DFT results

formula & space group & case & functional & result \\
\hline
Bi(0001) on a V-terminated V$_2$AlC(0001) substrate & - & - & r2SCAN+rVV10 & work of adhesion (capped at twice the metal surface energy) 0.51 J/m² \\
LaPdAgAu intermetallic & R3m & 197Au Mössbauer spectroscopy & r2SCAN & Au quadrupole splitting 1.93 mm/s; V$_{zz}$ at the Au nucleus 18.2 ×10²¹ V/m²; asymmetry parameter of the electric field gradient at Au 0.00 \\
Y3Fe7Si2 & R-3m & - & r2SCAN + SOC & magnetocrystalline anisotropy energy per unit volume -0.40 MJ/m³; E$_{MCA}$ -0.067 meV per magnetic atom \\
PdSb$_2$(100) with a TaN(11$\bar{2}$0) (P$\bar{6}$2m) overlayer & - & - & r2SCAN+rVV10 & contact potential across the interface 0.51 eV \\
GaN(000$\bar{1}$) covered by ErSi & - & - & r2SCAN & γ$_{int}$ 0.53 J/m² \\
Ir$_2$ZrSn intermetallic & P6$_3$/mmc & - & r2SCAN & magnitude of C$_Q$(Ir) 446 MHz; highest nuclear quadrupole resonance frequency of iridium 223 MHz \\
Ti$_6$AgIn$_5$ intermetallic & Cmmm & - & r2SCAN & T$_{MF}$ 429 K; T$_{CW}$ 198 K; slowest spin-wave velocity v$_{sw}$ 25 km s⁻¹ \\
CoRh4Pt5 & Pmmm & - & r2SCAN & asymmetry parameter of the electric field gradient at Co 0.05 \\